Simulation summary

m-HfO<sub>2</sub>, Re on the Hf site (Re<sub>Hf</sub>), overall spin moment 1 μB when the defect charge is -2, 0 μB when it is -3, metastable arrangement when it is -2 by HSE (remark: one charge is never the lowest (negative U)) -> E(-3/-2) - E<sub>VBM</sub> 4.86 eV, E<sub>CBM</sub> - E(-3/-2) 0.86 eV
diamond cubic Si (Fd-3m), In on Si's site next to a vacancy of Si, net spin 2 μB at charge -1 and 1 μB at charge -2 by r²SCAN (remark: it has rearranged away from the named sites; the spin is unsure; one charge would lose its carrier to a band; this method missed its lab check) -> E(-2/-1) - E<sub>VBM</sub> 0.89 eV, E<sub>CBM</sub> - E(-2/-1) -0.12 eV
substitutional defect Pt_Mo in an unsupported 2H-MoS<sub>2</sub> sheet one monolayer thick by rev-vdW-DF2 (remark: such values missed their lab check) -> acceptor ionization energy (-1/0) 1.20 eV, E<sub>CBM</sub> - E(-1/0) 0.53 eV, charge-state transition energy E(0/-1) on the absolute vacuum scale -4.96 eV, E(-2/-1) - E<sub>VBM</sub> 2.26 eV, E<sub>CBM</sub> - E(-2/-1) -0.53 eV, charge-state transition energy E(-1/-2) on the absolute vacuum scale -3.90 eV
3C-SiC (#216), Sr on the C site (Sr<sub>C</sub>) by DD-RSH-CAM (remark: a charge may not be stable) -> E(+3/+4) - E<sub>VBM</sub> 0.97 eV, E<sub>CBM</sub> - E(+3/+4) 1.47 eV
h-BN, Sr on the B site (Sr<sub>B</sub>) by DD-RSH-CAM (remark: this method missed its lab check) -> E(0/+1) - E<sub>VBM</sub> 2.00 eV, donor ionization energy (0/+1) 4.73 eV, acceptor ionization energy (-1/0) 2.96 eV, E<sub>CBM</sub> - E(-1/0) 3.77 eV
zinc-blende Si<sub>0.5</sub>Ge<sub>0.5</sub> (#216), Pd on the Si site (Pd<sub>Si</sub>), ordered alloy, total magnetic moment 0 μB for q = 0 and 1 μB for q = -1 by r²SCAN (remark: the same atoms are lower as another defect; the spin is unsure; this method missed its lab check) -> acceptor ionization energy (-1/0) 0.57 eV, E<sub>CBM</sub> - E(-1/0) 0.20 eV
beta-Si<sub>3</sub>N<sub>4</sub> (#176), defect pair of B on the Si site and H at an interstitial site (B<sub>Si</sub>–H<sub>i</sub>), overall spin moment 1 μB when the defect charge is -1, 0 μB when it is -2, metastable arrangement when it is -1 by DD-r2SCAN (remark: it has rearranged away from the named sites; one charge is never the lowest (negative U); the pair isn't bound at some charges) -> E(-2/-1) - E<sub>VBM</sub> 2.79 eV, E<sub>CBM</sub> - E(-2/-1) 4.16 eV